crystal  symmetry  case  functional  a-axis lattice constant [Å]  lattice constant c [Å]  ⟨d$_{NN}$⟩ (dopant site, 3-fold coordination) [Å]  volume change per atom [%]
Sn2S3Se  P3m1  I substituting for Se, 1 in 4  PBE+D3(BJ)  3.729  11.94  3.025  2.828